Simulation summary

At the r2SCAN+rVV10, Reuss's bound at 300 K level, CuAu-I InAlAs2 shows a Reuss bulk modulus at 300 K by r2SCAN with dispersion forces of 67.1 GPa.